crystal & space group & theory & enthalpy of formation [eV/atom] \\
\hline
Mg$_2$MoSe$_6$Sn & No. 1 & r2SCAN+rVV10 & -0.9 \\
BiCo$_2$Se$_5$Y & No. 6 & r2SCAN+rVV10 & -0.8 \\